Li₃Sn [No. 156]
functional: DFT-r2SCAN
integrated solar absorptance A_sol of an optically flat surface: 54 %
plasmonic figure of merit −ε′/ε″ at 555 nm: 0.00
reflectivity R(λ = 555 nm): 35 %
daylight transmittance at a film thickness of 10 nm: 41 %
reflectivity difference ΔR between polarisations at λ = 555 nm: 30 points
plasma frequency anisotropy ωp,mid/ωp,max along the principal axes: 1

ZnGa₂ZrN₄ [No. 160]
functional: DFT-PBEsol
atomic volume: 11.7 A^3/atom

HfH2Br2 [P-3m1]
functional: optB86b-vdW
magnetic moment: 0.00 μ_B/atom

Na₂ZnS₂ [No. 72]
functional: r²SCAN+rVV10
ρ: 2.84 g/cm^3
E_hull (compound itself excluded from the hull): 13 meV/atom
cohesive energy Ec: 3.19 eV atom⁻¹